First-principles data

According to DFT-LDA, a 2D form of brucite-type H2NiO2 (3 layers) has a CBM depth below vacuum of 1.30 eV.